Calculated properties

| formula | space group | system | theory | remark | local moment on the Re atom (charge +3, in its PAW sphere) [μB] | local moment on the Re atom (charge -1, in its PAW sphere) [μB] |
|---|---|---|---|---|---|---|
| Mg3CdTe4 | P-43m | Re on Mg's site, an ordered alloy | r2SCAN+rVV10 | the spin is unsure; this charge state isn't settled | 1.45 | 2.94 |